[DFT-HSE06] beta-Si3N4 [P63/m], As on Si's site, charge -2, spin 1/2, about C1 symmetry, nucleus: Si with 4 N at 1.70 to 1.75 Å, 2.7 Å from the atom with the most spin (remark: this charge is never the stable one; the isotropic part lacks core polarization): ²⁹Si isotropic hf coupling (Axx + Ayy + Azz)/3 = -13.7 MHz, ²⁹Si dipolar hyperfine coupling T (A∥ = a_iso + 2T) = -1.38 MHz
[DD-PBE0 on HSE06 geometries] 4H-silicon carbide [No. 186], B_C-N_C pair, 4H polytype, charge +1, spin 1/2, on the hexagonal site of C and the quasi-cubic site of C, about C1 symmetry, nucleus: Si with 3 C at 1.89 to 1.90 Å and 1 B at 1.92 Å, 1.92 Å from the atom with the most spin (remark: the isotropic part lacks core polarization): ²⁹Si isotropic hf coupling (Axx + Ayy + Azz)/3 = 18.1 MHz, ²⁹Si dipolar hyperfine coupling T (A∥ = a_iso + 2T) = 0.20 MHz
[DD-PBE0 on HSE06 geometries] diamond cubic silicon, B_Si-Ga_Si pair, charge -1, spin 1/2, about C3v symmetry, nucleus: Si with 4 Si at 2.36 to 2.40 Å, 3.63 Å from the atom with the most spin, mean of 3 alike (remark: probably depends on the cell's size; the isotropic part lacks core polarization): ²⁹Si isotropic hf coupling (Axx + Ayy + Azz)/3 = -16.5 MHz, ²⁹Si dipolar hyperfine coupling T (A∥ = a_iso + 2T) = -5.48 MHz
[r2SCAN on HSE06 geometries] zinc-blende SiGe, B_Si-Vac_Si pair, an ordered alloy, charge 0, spin 1/2, about Cs symmetry, nucleus: Si with 4 Ge at 2.40 to 2.41 Å, 2.41 Å from the atom with the most spin, mean of 2 alike (remark: the isotropic part lacks core polarization): ²⁹Si isotropic hf coupling (Axx + Ayy + Azz)/3 = -14.2 MHz, ²⁹Si dipolar hyperfine coupling T (A∥ = a_iso + 2T) = -4.38 MHz
[r2SCAN on HSE06 geometries] orthorhombic disilicon dinitride oxide [No. 36], O_N-Vac_Si pair, charge -2, spin 1/2, about C1 symmetry, nucleus: Si with 1 O at 1.63 Å and 3 N at 1.66 to 1.73 Å, 1.66 Å from the atom with the most spin (remark: the isotropic part lacks core polarization): ²⁹Si isotropic hf coupling (Axx + Ayy + Azz)/3 = 26.5 MHz, ²⁹Si dipolar hyperfine coupling T (A∥ = a_iso + 2T) = -1.68 MHz
[PBEsol on HSE06 geometries] α-quartz silica, Cr_Si, charge -2, spin 2, about C2 symmetry, nucleus: Si with 4 O at 1.56 to 1.65 Å, 3.11 Å from the atom with the most spin, mean of 2 alike (remark: the isotropic part lacks core polarization): ²⁹Si isotropic hf coupling (Axx + Ayy + Azz)/3 = -0.13 MHz, ²⁹Si dipolar hyperfine coupling T (A∥ = a_iso + 2T) = -0.53 MHz